Within PBE+U, NiMgNaF<sub>6</sub> (space group P-31c, No. 163) is found to have a unit cell dimension a of 5.243 angstrom and a c-axis length of 8.838 angstrom.
ordered Hf<sub>0.5</sub>Zr<sub>0.5</sub>O<sub>2</sub> (space group P4/mmm, No. 123) (at 4 GPa) was studied in DFT (PBE), where its unit cell dimension a equals 3.584 angstrom, its c-axis length equals 5.069 angstrom, its calculated density equals 8.512 g/cm^3, its average nearest-neighbor distance equals 2.191 angstrom, its minimum first-shell coordination distance d<sub>min</sub> of Zr equals 2.201 angstrom and its distance from Zr to its farthest first-shell neighbor equals 2.201 angstrom.
Within PBE+D3(BJ), ReMoS<sub>2</sub>Te<sub>2</sub> (space group P-6m2, No. 187) is found to have a unit cell dimension a of 3.248 angstrom, a c-axis length of 12.98 angstrom, a calculated density of 8.424 g/cm^3 and an average nearest-neighbor distance of 2.566 angstrom.
AlGa<sub>5</sub>N<sub>6</sub> (space group R3, No. 146) (uniaxial strain ε = +1.6% along [0001]) was studied in DFT (PBE), where its unit cell dimension a equals 5.532 angstrom, its c-axis length equals 15.88 angstrom, its calculated density equals 5.440 g/cm^3, its average nearest-neighbor distance equals 1.945 angstrom, its minimum first-shell coordination distance d<sub>min</sub> of Al equals 1.910 angstrom and its distance from Al to its farthest first-shell neighbor equals 1.935 angstrom.
Within DFT (PBE), Sn<sub>3</sub>InCoPr (space group Cmmm, No. 65) is found to have a unit cell dimension a of 4.466 angstrom, a cell length b of 29.65 angstrom and a c-axis length of 4.442 angstrom.
Ru<sub>5</sub>GeSi<sub>2</sub> (space group P2/m, No. 10) was studied in DFT (PBE), where its unit cell dimension a equals 5.318 angstrom, its cell length b equals 4.072 angstrom, its c-axis length equals 9.927 angstrom, its calculated density equals 9.798 g/cm^3, its average nearest-neighbor distance equals 2.455 angstrom and its conventional unit cell angle β equals 90.02 °.
Within DFT (PBE), VTiO<sub>4</sub> (space group Cm, No. 8) (biaxially strained by +2.4% in the (010) plane) is found to have a unit cell dimension a of 12.41 angstrom, a cell length b of 3.681 angstrom, a c-axis length of 6.696 angstrom, a calculated density of 3.689 g/cm^3, an average nearest-neighbor distance of 1.832 angstrom and a minimum first-shell coordination distance d<sub>min</sub> of V of 1.706 angstrom.
Within DFT (PBE), In3BAs4 (space group Pm) is found to have a unit cell dimension a of 6.801 angstrom, a cell length b of 4.099 angstrom, a c-axis length of 7.209 angstrom, a calculated density of 5.412 g/cm^3, an average nearest-neighbor distance of 2.390 angstrom and a conventional unit cell angle β of 90.12 °.
Within DFT (PBEsol), Al<sub>2</sub>NiTa (space group I4/mmm, No. 139) (at 3 GPa) is found to have a unit cell dimension a of 3.829 angstrom, a c-axis length of 7.748 angstrom, a calculated density of 8.582 g/cm^3, an average nearest-neighbor distance of 2.708 angstrom, a minimum first-shell coordination distance d<sub>min</sub> of Ni of 2.708 angstrom and a distance from Ni to its farthest first-shell neighbor of 2.724 angstrom.
PdAu2In3 (space group R3m) (+1.5% biaxial strain in the (0001) plane) was studied in DFT (PBE), where its unit cell dimension a equals 4.675 angstrom, its c-axis length equals 22.18 angstrom, its calculated density equals 10.03 g/cm^3, its average nearest-neighbor distance equals 2.767 angstrom, its minimum first-shell coordination distance d<sub>min</sub> of In equals 2.719 angstrom and its distance from In to its farthest first-shell neighbor equals 3.524 angstrom.
Sn<sub>2</sub>Cu<sub>3</sub>Ni<sub>3</sub> (space group R-3m, No. 166) was studied in DFT (PBE), where its unit cell dimension a equals 4.250 angstrom, its c-axis length equals 21.10 angstrom, its calculated density equals 9.117 g/cm^3, its average nearest-neighbor distance equals 2.590 angstrom, its minimum first-shell coordination distance d<sub>min</sub> of Sn equals 2.584 angstrom and its distance from Sn to its farthest first-shell neighbor equals 3.054 angstrom.
GaSc<sub>3</sub>O<sub>6</sub> (space group R3, No. 146) was studied in DFT (LDA), where its unit cell dimension a equals 5.200 angstrom, its c-axis length equals 13.84 angstrom, its calculated density equals 4.620 g/cm^3, its average nearest-neighbor distance equals 1.993 angstrom, its minimum first-shell coordination distance d<sub>min</sub> of Sc equals 2.017 angstrom and its distance from Sc to its farthest first-shell neighbor equals 2.171 angstrom.